First-principles data

ZrCuGeAs (P4/nmm) was studied in HSE06 hybrid DFT, where its electronic density of states near the Fermi level (within about 0.2 eV) equals 0.115 states/eV per atom. Within DFT (PBEsol), a (001) film of ScHfAg (about 12 Å thick ({001} on the underlying tetragonal axes), with Li for the outermost Sc) is found to have an electronic density of states near the Fermi level (within about 0.2 eV) of 0.978 states/eV per atom. Within r2SCAN meta-GGA, a (100)-oriented surface of Ti4VIr3 intermetallic (I4/mmm) (4.3 Å thick) (remark: doubtful) is found to have an electronic density of states near the Fermi level (within about 0.2 eV) of 0.762 states/eV per atom. A (100)-oriented surface of Zr4NiCu intermetallic (I422) (13.1 Å thick) was studied in HISS, where its electronic density of states near the Fermi level (within about 0.2 eV) equals 0.793 states/eV per atom. Within DFT (PBEsol), a (010)-oriented surface of Sr4Ca3Au2 intermetallic (C2/m) (4.1 Å thick) (remark: doubtful) is found to have an electronic density of states near the Fermi level (within about 0.2 eV) of 0.618 states/eV per atom. Within DFT (PBEsol), the (11-20) surface of AuAg4In (P3m1) (8.9 Å film) (remark: doubtful) is found to have an electronic density of states near the Fermi level (within about 0.2 eV) of 0.343 states/eV per atom. The (110) surface of Mn2FeGe (F-43m) (4.0 Å film) was studied in r2SCAN meta-GGA, where its electronic density of states near the Fermi level (within about 0.2 eV) equals 0.678 states/eV per atom, its spin polarization around the Fermi energy equals -33.28 % and its maximum site-projected spin moment equals 4.184 μ_B. A 2D slab of tungsten rhenium selenide (WReSe4) (Pmmn) (layer count 1) was studied in optB86b-vdW, where its electronic density of states near the Fermi level (within about 0.2 eV) equals 0.420 states/eV per atom. Within DFT-LDA, a 2D slab of hafnium tantalum selenide (Hf2TaSe6) (C2/m) (2-layer stack) is found to have an electronic density of states near the Fermi level (within about 0.2 eV) of 0.330 states/eV per atom. Within HSE06 hybrid DFT, a (001) film of Ba3Pd3Cu (about 15 Å thick (on the ordered crystal's own axes), with Zn for the outermost Pd) is found to have an electronic density of states near the Fermi level (within about 0.2 eV) of 0.446 states/eV per atom. A (100)-oriented surface of ZrTiCu intermetallic (I4mm) (9.2 Å thick) was studied in DFT-LDA, where its electronic density of states near the Fermi level (within about 0.2 eV) equals 1.270 states/eV per atom. Within HSE06 hybrid DFT, a (001)-oriented surface of Nb8Fe intermetallic (Fmmm) (6.8 Å thick) is found to have an electronic density of states near the Fermi level (within about 0.2 eV) of 0.748 states/eV per atom, a spin polarization around the Fermi energy of 1.58 % and a maximum site-projected spin moment of 2.971 μ_B. Zr8Bi intermetallic (I4/mmm) was studied in r2SCAN meta-GGA, where its electronic density of states near the Fermi level (within about 0.2 eV) equals 1.075 states/eV per atom. hafnium cobalt silicide (HfCoSi2) (Cmcm) was studied in HSEsol, where its electronic density of states near the Fermi level (within about 0.2 eV) equals 0.298 states/eV per atom. Within SCAN+rVV10, a (11-20)-oriented surface of BaGaAl intermetallic (P-6m2) (13.3 Å thick) is found to have an electronic density of states near the Fermi level (within about 0.2 eV) of 0.703 states/eV per atom. Within N12, tantalum chromium aluminum carbide (TaCrAlC) (P-6m2) is found to have an electronic density of states near the Fermi level (within about 0.2 eV) of 0.634 states/eV per atom, a spin polarization around the Fermi energy of 20.28 % and a maximum site-projected spin moment of 0.450 μ_B. A (100)-oriented surface of SrZnGa intermetallic (Imm2) (6.9 Å thick) was studied in DFT (PBEsol), where its electronic density of states near the Fermi level (within about 0.2 eV) equals 0.680 states/eV per atom. Within WC, FeGa2Al6 intermetallic (P-62m) is found to have an electronic density of states near the Fermi level (within about 0.2 eV) of 0.292 states/eV per atom, a spin polarization around the Fermi energy of 8.67 % and a maximum site-projected spin moment of 0.420 μ_B. Within r2SCAN meta-GGA, a (100) film of CaPt2Ga2 (about 8 Å thick (on the ordered crystal's own axes), with Eu for the outermost Ca) is found to have an electronic density of states near the Fermi level (within about 0.2 eV) of 0.576 states/eV per atom, a spin polarization around the Fermi energy of 25.94 % and a maximum site-projected spin moment of 6.530 μ_B. Within r²SCAN+SOC, Ta4WRu intermetallic (P4/mmm) is found to have an electronic density of states near the Fermi level (within about 0.2 eV) of 0.476 states/eV per atom. Sc4Pd2CuIn intermetallic (R-3m) was studied in HSE12, where its electronic density of states near the Fermi level (within about 0.2 eV) equals 0.467 states/eV per atom. The (100) surface of VPd (P4/nmm) (9.2 Å film) was studied in r2SCAN meta-GGA (remark: doubtful: the cells may be in different spin or electronic states, so their differences needn't come from the stated change), where its electronic density of states near the Fermi level (within about 0.2 eV) equals 0.764 states/eV per atom. Within HSE06 hybrid DFT, a (001)-oriented surface of copper rhodium selenide (Cu2RhSe4) (P2/m) (17.1 Å thick) is found to have an electronic density of states near the Fermi level (within about 0.2 eV) of 0.315 states/eV per atom. Within EV93, a (001)-oriented surface of BaCuGa2 intermetallic (Cmcm) (14.2 Å thick) (remark: doubtful) is found to have an electronic density of states near the Fermi level (within about 0.2 eV) of 0.455 states/eV per atom. A (001)-oriented surface of cadmium tin telluride (CdSn4Te5) (I4/mmm) (15.5 Å thick) was studied in r2SCAN meta-GGA, where its electronic density of states near the Fermi level (within about 0.2 eV) equals 0.126 states/eV per atom. Within DFT (PBEsol), the (10-10) surface of TaAs (P63/mmc) (17.3 Å film) is found to have an electronic density of states near the Fermi level (within about 0.2 eV) of 0.529 states/eV per atom. Within HSEsol, a (10-10)-oriented surface of Hf2AlN MAX phase (13.7 Å thick) is found to have an electronic density of states near the Fermi level (within about 0.2 eV) of 0.448 states/eV per atom. A (110)-oriented surface of V5Cr4 intermetallic (I4/mmm) (18.4 Å thick) was studied in DFT (PBEsol), where its electronic density of states near the Fermi level (within about 0.2 eV) equals 1.008 states/eV per atom. Within DFT-LDA, a thin (001)-oriented layer of MgZr intermetallic (roughly 10 Å in thickness, a {100} face of the cubic parent, outermost magnesium substituted with silver) (remark: doubtful) is found to have an electronic density of states near the Fermi level (within about 0.2 eV) of 0.440 states/eV per atom. Within HSE12s, a (10-10)-oriented surface of Sc2RhGa3 intermetallic (P6_3/mmc) (9.1 Å thick) is found to have an electronic density of states near the Fermi level (within about 0.2 eV) of 0.443 states/eV per atom. Within DFT (PBEsol), a thin (100)-oriented layer of barium ruthenium zinc phosphide (BaRuZnP) (film thickness ~8 Å, plane indexed on the ordered lattice, Os replacing the outermost Ru atoms) is found to have an electronic density of states near the Fermi level (within about 0.2 eV) of 0.557 states/eV per atom. Within r2SCAN meta-GGA, Cs2TaI6 (Fm-3m) is found to have an electronic density of states near the Fermi level (within about 0.2 eV) of 1.077 states/eV per atom.